[r2SCAN+rVV10] alpha-cristobalite SiO₂ (101) surface, single silanol coverage 4.9 /nm², reaction O-Mn(iPr-amd)* + H2O + H2O → O-Mn(OH)* + HiPr-amd + H2O (co-reactant's ligand exchange; following O-H* + Mn(iPr-amd)2 → O-Mn(iPr-amd)* + HiPr-amd; the grafted Mn is bonded to one O and one OH of the surface; iPr-amd = N,N'-diisopropylacetamidinato), in-plane supercell area 1.63 nm²: TS bond length of the longer of the two Mn–N bonds that are cleaved = 2.39 Å, lower limit of the transition-state imaginary frequency = 1040 cm^-1